First-principles data

According to PET-OMat-S (machine-learned potential), the GaIn3P2As2(010) surface in Cm (4.2 Å film) has a surface energy per unit area of 0.4 J/m².